{"compound": "Ba2Pt3AuBi4", "space_group": "P-4m2", "method": "r²SCAN+rVV10", "CIE 1976 lightness": 75, "color coordinate a*": 1, "b* value": 5, "C* value in CIELAB color space": 5}
{"compound": "Co₄Sc₅Si₁₀", "space_group": "P4/mbm", "method": "DFT-r2SCAN", "CIE 1976 lightness": 75, "color coordinate a*": 2, "b* value": 1, "C* value in CIELAB color space": 3}
{"compound": "InAu₃Pd₃", "space_group": "R3̄m", "method": "DFT-r2SCAN", "CIE 1976 lightness": 81, "color coordinate a*": 1, "b* value": 9, "C* value in CIELAB color space": 9}
{"compound": "Er5Sb3", "space_group": "Pnma", "method": "r²SCAN+rVV10", "CIE 1976 lightness": 68, "color coordinate a*": 2, "b* value": -1, "C* value in CIELAB color space": 2}
{"compound": "Pt₄Mg₇Y₃", "space_group": "C2/m", "method": "DFT-r2SCAN", "CIE 1976 lightness": 83, "color coordinate a*": 1, "b* value": 9, "C* value in CIELAB color space": 9}
{"compound": "Bi₂Ba₇SbO₂", "space_group": "I4/mmm", "method": "r²SCAN+rVV10", "CIE 1976 lightness": 64, "color coordinate a*": -5, "b* value": 0.00, "C* value in CIELAB color space": 5}
{"compound": "NiCu₃S₄", "space_group": "I4̄2m", "method": "DFT-r2SCAN", "CIE 1976 lightness": 83, "color coordinate a*": 1, "b* value": 47, "C* value in CIELAB color space": 47}
{"compound": "Zn₃Hf₂Sc", "space_group": "P4/mmm", "method": "DFT-r2SCAN", "CIE 1976 lightness": 79, "color coordinate a*": -1, "b* value": 2, "C* value in CIELAB color space": 2}
{"compound": "Ni₂MnMg₂", "space_group": "Immm", "method": "DFT-r2SCAN", "CIE 1976 lightness": 80, "color coordinate a*": 1, "b* value": 6, "C* value in CIELAB color space": 6}
{"compound": "AuSb₂", "space_group": "P3̄m1", "method": "r²SCAN+rVV10", "CIE 1976 lightness": 95, "color coordinate a*": 0.00, "b* value": 1, "C* value in CIELAB color space": 1}
{"compound": "Cu₄Pd₅Mg", "space_group": "P4/mmm", "method": "DFT-r2SCAN", "CIE 1976 lightness": 82, "color coordinate a*": 0.00, "b* value": 5, "C* value in CIELAB color space": 5}
{"compound": "Ga₂CdPt₂Li", "space_group": "P3̄m1", "method": "DFT-r2SCAN", "CIE 1976 lightness": 90, "color coordinate a*": -4, "b* value": 12, "C* value in CIELAB color space": 13}
{"compound": "InZn₅Ba₆", "space_group": "Cmmm", "method": "DFT-r2SCAN", "CIE 1976 lightness": 83, "color coordinate a*": -3, "b* value": -3, "C* value in CIELAB color space": 4}
{"compound": "Sn₂Pd₃Ca", "space_group": "P6/mmm", "method": "DFT-r2SCAN", "CIE 1976 lightness": 75, "color coordinate a*": 9, "b* value": 2, "C* value in CIELAB color space": 9}
{"compound": "Ga₃Cu₄Mg₂", "space_group": "Cmce", "method": "DFT-r2SCAN", "CIE 1976 lightness": 85, "color coordinate a*": 5, "b* value": 1, "C* value in CIELAB color space": 5}
{"compound": "Ni₂Sr₃Ge₃", "space_group": "Cmcm", "method": "DFT-r2SCAN", "CIE 1976 lightness": 71, "color coordinate a*": 4, "b* value": 4, "C* value in CIELAB color space": 6}
{"compound": "Ca2Ag3Au4", "space_group": "Fmmm", "method": "DFT-r2SCAN", "CIE 1976 lightness": 85, "color coordinate a*": -2, "b* value": 13, "C* value in CIELAB color space": 13}
{"compound": "IrNi₃Y₄", "space_group": "Pmm2", "method": "DFT-r2SCAN", "CIE 1976 lightness": 81, "color coordinate a*": 1, "b* value": 2, "C* value in CIELAB color space": 2}
{"compound": "GaPt₉Nb₂", "space_group": "P4/mmm", "method": "DFT-r2SCAN", "CIE 1976 lightness": 81, "color coordinate a*": 0.00, "b* value": -4, "C* value in CIELAB color space": 4}
{"compound": "AuIrCa₂C", "space_group": "P4/mmm", "method": "DFT-r2SCAN", "CIE 1976 lightness": 72, "color coordinate a*": -1, "b* value": 3, "C* value in CIELAB color space": 3}
{"compound": "Sr2Ag17", "space_group": "R-3m", "method": "DFT-r2SCAN", "CIE 1976 lightness": 95, "color coordinate a*": 0.00, "b* value": 4, "C* value in CIELAB color space": 4}
{"compound": "La₂CCl", "space_group": "R3̄m", "method": "DFT-r2SCAN", "CIE 1976 lightness": 52, "color coordinate a*": 6, "b* value": -2, "C* value in CIELAB color space": 6}
{"compound": "CaY3Ir8", "space_group": "R3m", "method": "DFT-r2SCAN", "CIE 1976 lightness": 86, "color coordinate a*": 0.00, "b* value": 2, "C* value in CIELAB color space": 2}
{"compound": "NiIr2Zn8", "space_group": "Immm", "method": "DFT-r2SCAN", "CIE 1976 lightness": 80, "color coordinate a*": 1, "b* value": 5, "C* value in CIELAB color space": 5}
{"compound": "RhTaGe", "space_group": "P6̄m2", "method": "DFT-r2SCAN", "CIE 1976 lightness": 79, "color coordinate a*": 4, "b* value": -7, "C* value in CIELAB color space": 8}
{"compound": "GaTi₂B₂", "space_group": "Cmmm", "method": "DFT-r2SCAN", "CIE 1976 lightness": 74, "color coordinate a*": 2, "b* value": 1, "C* value in CIELAB color space": 2}
{"compound": "GaSc₂Te", "space_group": "Cmcm", "method": "DFT-r2SCAN", "CIE 1976 lightness": 67, "color coordinate a*": 1, "b* value": 5, "C* value in CIELAB color space": 5}
{"compound": "BaNiZn4", "space_group": "Immm", "method": "DFT-r2SCAN", "CIE 1976 lightness": 80, "color coordinate a*": 2, "b* value": 4, "C* value in CIELAB color space": 5}
{"compound": "AlZn₃Pd₄Sr₂", "space_group": "P4̄m2", "method": "DFT-r2SCAN", "CIE 1976 lightness": 86, "color coordinate a*": -3, "b* value": 11, "C* value in CIELAB color space": 11}
{"compound": "TiAg₃Se₄", "space_group": "P4̄3m", "method": "r²SCAN+rVV10", "CIE 1976 lightness": 53, "color coordinate a*": -8, "b* value": -10, "C* value in CIELAB color space": 13}
{"compound": "CuAl2O4", "space_group": "Fd-3m", "method": "DFT-r2SCAN", "CIE 1976 lightness": 36, "color coordinate a*": 5, "b* value": -8, "C* value in CIELAB color space": 10}
{"compound": "Sr2Au3Ga2", "space_group": "Cmcm", "method": "DFT-r2SCAN", "CIE 1976 lightness": 77, "color coordinate a*": 0.00, "b* value": 1, "C* value in CIELAB color space": 1}